DFT results

| compound | symmetry | functional | remark | alloy formation enthalpy from the I4/mmm parent compounds Cs2TaBr4I2 and K2TaBr4I2 [meV/atom] |
|---|---|---|---|---|
| tetragonal CsKTaBr4I2 | No. 119 | LDA | doubtful: the cell and its end members may not have kept one structure | 4.167 |